First-principles data

Calculations on orthorhombic ordered PdGe$_{0.5}$Si$_{0.5}$ in Pmn2$_1$ with PBE yield a heat of formation of -0.49 eV atom⁻¹.
Calculations on tetragonal ZrHfCN in P4/mmm with PBE yield an average DOS within approximately ±0.4 eV of the Fermi level of 0.237 states/eV per atom.
Calculations on zinc-blende GaN in F-43m with GW (G₀W₀@PBE) yield a calculated bandgap of 2.92 eV. Measurements on GaN (F-43m) find a band gap of 3.3 eV (zincblende, 0 K).
Calculations on orthorhombic Sc$_2$In$_2$AlGaN$_6$ in Pmm2 (1/1 superlattice) with PBE yield an avg. distance from Ga to its 6 NNs of 2.199 angstrom.